First-principles data

Compound; Space group; Theory; Result
U2Np3O10; P-1, triclinic; r2SCAN+U; "conduction-band density-of-states effective mass 5.1 mₑ; conduction band effective density of states Nc at 300 K 2.9e+20 cm⁻³; ΔE to next CB (same spin) 0.00 eV; energy of the opposite-spin conduction band minimum above the CBM 0.85 eV; mh* 10 mₑ; hole density-of-states effective mass 4.6 mₑ"
CuFe2Ti3(PO4)6; P1, triclinic; r2SCAN+U; "conduction-band density-of-states effective mass 8.0 mₑ; conduction band effective density of states Nc at 300 K 5.6e+20 cm⁻³; ΔE to next CB (same spin) 0.38 eV; energy of the opposite-spin conduction band minimum above the CBM 0.40 eV; hole density-of-states effective mass 12 mₑ; valence band effective density of states Nv at 300 K 1.1e+21 cm⁻³"